Computed values

In2Al2Si11C11O6 [P3m1], (0001) surface | r²SCAN+rVV10 | E_vac − E_VBM (semilocal DFT) 8.44 eV | electron affinity Eea calculated with a semilocal XC functional 6.46 eV
ZnTcO3F3(110) surface [Pmn21] | r²SCAN+rVV10 | E_vac − E_VBM (semilocal DFT) 8.93 eV | electron affinity Eea calculated with a semilocal XC functional 6.09 eV
CuIn2Al2F15(11-1) surface [P-1] | r²SCAN+rVV10 (remark: a learned potential puts a cut that couldn't be used 0.09 J/m² lower) | E_vac − E_VBM (semilocal DFT) 10.52 eV | electron affinity Eea calculated with a semilocal XC functional 8.74 eV
cadmium hydroxide fluoride (Cd(OH)F) [P212121], (010)-oriented surface, against: Si | r²SCAN+rVV10 (remark: edges about 1.0 eV higher on a face of like energy) | E_vac − E_VBM (semilocal DFT) 7.36 eV | electron affinity Eea calculated with a semilocal XC functional 4.80 eV
lithium hexafluoroniobate (LiNbF6) [R-3], (0001)-oriented surface | r²SCAN+rVV10 | E_vac − E_VBM (semilocal DFT) 11.00 eV | electron affinity Eea calculated with a semilocal XC functional 4.94 eV
BaSrZnTeO6(111) surface [F-43m] | r²SCAN+rVV10 (remark: from the mean of two faces 0.5 eV apart; about 1.4 eV more on a face of like energy; the crystal distorts in a learned potential) | E_vac − E_VBM (semilocal DFT) 5.26 eV | electron affinity Eea calculated with a semilocal XC functional 3.37 eV
CsCaGaTe3 [Cmcm], (010) surface | r²SCAN+rVV10 (remark: about 1.6 eV more on a face of like energy) | E_vac − E_VBM (semilocal DFT) 2.71 eV | electron affinity Eea calculated with a semilocal XC functional 1.73 eV
In2O(NH)(OH)Cl(100) surface [P21] | r²SCAN+rVV10 | E_vac − E_VBM (semilocal DFT) 7.72 eV | electron affinity Eea calculated with a semilocal XC functional 5.84 eV